Calculated properties

Q: What does PET-OMat-S+D3(BJ) (machine-learned potential) give for Rb₂TiBr₆ (rubidium hexabromotitanate(IV)) [Fm3̄m]?
A: The heat of formation is -1.77 eV/atom.
In the lab, it shows a formation enthalpy of -1517 kJ/mol.

Task: estimate the N12 result for Sc2S3 [C2/c] (remark: doubtful: it includes the strain energy of another functional's geometry).
Answer: heat of formation -1.75 eV/atom
In experiments on Sc2S3 (Fddd), the formation enthalpy is -1171.5 kJ/mol (298 K).